DFT results

* Sc₂SbBi (P6₃/mmc, No. 194), at a pressure of 1 GPa: r2SCAN meta-GGA density of states within about 0.2 eV of the Fermi level 0.186 states/eV per atom
* Re₂CoSn₃ (Cmmm, No. 65), at the lattice parameters of Mn₂CoSn₃: DFT-LDA density of states within about 0.2 eV of the Fermi level 0.836 states/eV per atom, largest spin moment on one atom 0.001 μB
* SrRu₂Ge₂ (I4/mmm, No. 139): PBEsol+SOC density of states within about 0.2 eV of the Fermi level 0.440 states/eV per atom
* Pd₂AgSn (P4/mmm, No. 123): DFT-LDA density of states within about 0.2 eV of the Fermi level 0.409 states/eV per atom